Calculated properties

[r2SCAN ΔSCF on r2SCAN+rVV10 geometries] α-cristobalite SiO₂(101) with 4.9 Q³ silanols/nm², Cl atom (in CH3Cl3Ta; bonded to Ta; accepting an H bond from O; one of 3 alike) of the adsorbed product of the step O-TaCl4* + AlMe3 → O-TaMeCl3* + AlMe2Cl (earlier: TaCl5 binds at O-H and loses Cl as HCl), at a coverage of 0.61/nm² (remark: not checked against measurements; the product may have lower forms): E_B(Cl 2p3/2) minus mean E_B of the 5 Cl bonded to Ta in gaseous TaCl₅ = -1.00 eV, initial-state effect on the chlorine 2p3/2 binding-energy shift with respect to Cl bound to Ta in gas-phase TaCl₅, an average over 5 such atoms = -0.41 eV, screening contribution to the Cl 2p3/2 CLS with respect to Cl bonded to Ta in TaCl₅(g), averaged over 5 such reference atoms = -0.59 eV
[r2SCAN ΔSCF on r2SCAN+rVV10 geometries] bare TiN(100), Cl atom (in Cl4W; bonded to W, and to Ti of the surface; one of 4 alike) of reacted WCl6 (split into Cl4W (on N and Ti) and 2 × Cl (on Ti)), coverage 0.86 per nm² (remark: not checked against measurements; other products may be lower): Cl 2p3/2 binding energy shift relative to Cl bonded to W in gas-phase WCl₆ (work function of the adsorbate-free surface added) = -3.87 eV, Cl 2p3/2 BE shift, initial-state part (adsorbate-free surface WF added, reference: Cl bonded to W in gas-phase WCl₆) = -2.07 eV, electronic relaxation part of the work-function-corrected chlorine 2p3/2 XPS shift vs. Cl attached to W in WCl₆ vapour (Φ of the adsorbate-free surface added) = -1.80 eV
[HSE06 ΔSCF on r2SCAN+rVV10 geometries] bare m-HfO₂(1̄11) surface, Cl atom (in Cl3Ge; bonded to Ge) of reacted GeCl4 (split into Cl3Ge (on Hf and O) and Cl (on Hf)), at a coverage of 0.76/nm² (remark: not checked against measurements; other products may be lower): ΔBE(Cl 2p3/2) vs. Cl bonded to Ge in GeCl₄(g) = -0.83 eV